Calculated properties

When a Zn atom (neighbours O at 1.92, 1.96, 2.04 and 2.21 Å; nearest metal Zn at 2.87 Å; 3.07 Å from the defect) at an O vacancy (charge +2; the missing O was bonded to 2 In and 2 Zn; nearest metals Zn at 2.3 Å, Zn at 3.1 Å, In at 3.1 Å and In at 3.2 Å) in amorphous InGaZnO$_{4}$ with a low mass density of 5.24 g cm⁻³ is calculated with DFT (r2SCAN) (remark: not checked against measurements; a learned potential made the glass; without the cell's charged background, about 0.2 eV higher per unit of positive charge; with the core hole its sign may differ), the initial-state Zn 1s binding-energy shift (relative to its element's mean in the defect-free film) is 0.03 eV and the initial-state Zn 1s binding-energy shift (relative to the same atom without the defect) is -0.77 eV. We ran HSE06 + Boltzmann transport with a constant mean free path on Ba$_{5}$Al$_{5}$Sn (space group P-6m2, no. 187) (r2SCAN structure) (remark: not checked against measurements) and found that its transverse orbital magnetoresistance Δρ/ρ (averaged over three axes, with field times mean free path at 100 T nm) is 0.99 %, its transverse orbital magnetoresistance Δρ/ρ (averaged over three axes, with field times mean free path at 1000 T nm) is 28 %, its longitudinal orbital magnetoresistance Δρ/ρ (averaged over three axes, with field times mean free path at 100 T nm) is 0.17 % and its longitudinal orbital magnetoresistance Δρ/ρ (averaged over three axes, with field times mean free path at 1000 T nm) is 2.7 %. When the gas-phase dissociative ionization e⁻ + CoCp2 → CoCp⁺ + Cp + 2 e⁻ is calculated with PBE0-D3(BJ)//ωB97X-D3(BJ) (remark: not checked against measurements; a ground state's spin is unsure), the thermochemical threshold energy at 0 K is 10.16 eV. When the gas-phase dissociation nPr⁺ (rearranged) → C3H6⁺ + H (parent molecule: propyl radical) is calculated with ωB97M-V//ωB97X-D3(BJ) (remark: not checked against measurements), the dissociation energy at 0 K is 3.74 eV. When the gas-phase reaction InF3(NCMe) → InF3 + MeCN (NCMe: acetonitrile) is calculated with PBE0-D3(BJ) (remark: this method missed its lab check), the bond dissociation enthalpy at 298 K is 104.0 kJ/mol and the reaction entropy at 298 K and 1 bar is 125 J/(mol K). We ran r²SCAN+rVV10 on t-phase ZrO$_{2}$ (space group P42/nmc) with 3.12 cation% Ca and 6.25 cation% Nb (stress-free, one quasi-random Zr29Nb2CaO64 cell) and found that its effective coordination number of O is 3.3 and its mean bond length of O is 2.143 Å. We ran HISS on interstitial H near the interface of pseudomorphic Si on Si0.75Ge0.25(001) (1.3 Å into the Si from interface 1, bonded to 2 Si at charge +1, bonded to 1 Si at charge -1) (remark: one site in one model; a metastable level in HSE06; the same calculation in HSE06 missed its lab check) and found that its transition level above valence band of Si0.75Ge0.25 (+1/0) is 0.94 eV and its transition level above valence band of Si0.75Ge0.25 (0/-1) is 0.73 eV. We ran hybrid DFT (HSE06) on a silicon–oxygen divacancy in sinoite (disilicon dinitride oxide) (charge -1, spin 1/2, about C1 symmetry, nucleus: N with 2 Si at 1.63 Å, 3.05 Å from the atom with the most spin) and found that its isotropic ¹⁴N hyperfine coupling a is 10.6 MHz, its axial ¹⁴N hyperfine coupling b (A∥ = a + 2b) is 1.99 MHz, its net spin on the atom (in its Voronoi cell) is 0.039 electrons, its net s spin on the atom (in its PAW sphere) is 0.004 electrons and its net p spin on the atom (in its PAW sphere) is 0.026 electrons. When a free-standing (-111) slab of monoclinic (P21/c) HfO$_{2}$ with 5 cation layers (with 6 H2O taken up on each face per 44 Å² cell) is calculated with r²SCAN on r²SCAN+rVV10 geometries (remark: not checked against measurements; some molecules are loosely bound and turn easily; sensitive to the arrangement of H), the magnitude of the difference between its faces' vacuum levels is 0.01 eV. When an unsupported 6-cation-layer (001) slab cleaved from ferroelectric o-Hf$_{0.5}$Zr$_{0.5}$O$_{2}$ (Pca21) (polar axis c, Hf and Zr in alternate planes, 1×2 cell, with 2 × (OH⁻ added on the positive face and H⁺ added on the negative face), doped with 2 La for Hf and 1 O vacancy per 53 Å² cell, dopants in the outermost cation layer at the polarization's negative face) is calculated with LDA on r²SCAN+rVV10 geometries (remark: not checked against measurements; sensitive to the arrangement of H), the change on doping in the vacuum-level step (polarization's positive face minus polarization's negative face) is 0.34 eV. When SeEt2 adsorbed on hydroxylated α-Al2O3(0001), with 15.3 bridging OH per nm² (coverage 0.73 per nm², intact) is calculated with r²SCAN+rVV10 (remark: not checked against measurements), the adsorption energy (negative if bound) is -0.70 eV. We ran ωB97M-V//ωB97X-D3(BJ) on dissociative electron attachment to gas-phase SiS$_{2}$ yielding S⁻ and SiS (remark: not checked against measurements) and found that its thermochemical threshold energy at 0 K is 1.27 eV. We ran harmonic transition-state theory on RPBE//rev-vdW-DF2 on the elementary step ZnCl$_{2}$* + * → ZnCl* + Cl* on Rh(111) and found that its log10 of the forward rate constant in s⁻¹ (200 °C) is 9.8, its log10 of the forward rate constant in s⁻¹ (300 °C) is 10.2, its log10 of the forward rate constant in s⁻¹ (400 °C) is 10.6, its log10 of the backward rate constant in s⁻¹ (300 °C, per site at unit coverages) is 5.9 and its log10 of the reaction probability per collision from the gas (300 °C) is -0.1. When the gas-phase ion-pair formation e⁻ + ZnMe(OMe) → Zn(OMe)⁻ + CH3⁺ + e⁻ is calculated with CCSD(T)//ωB97X-D3(BJ) (remark: not checked against measurements), the thermochemical threshold energy at 0 K is 11.42 eV. When an isolated neutral Ne–I atom pair (lowest electronic state found, spin-unrestricted) is calculated with scalar-relativistic LDA (remark: unlike r2SCAN's), the net number of unpaired spins (0.2 Å apart) is 1. We ran HSE06 on r²SCAN+rVV10 geometries on polar orthorhombic (Pca21) Hf0.5Zr0.5O2 with Zn on 6.25% of the cation sites and compensating vacancies on 3.12% of the O sites (stress-free, one quasi-random Hf15Zr15Zn2O62 cell, uniform polarization reversal through the tetragonal structure) (remark: not checked against measurements) and found that its switching barrier is 36.8 meV per formula unit.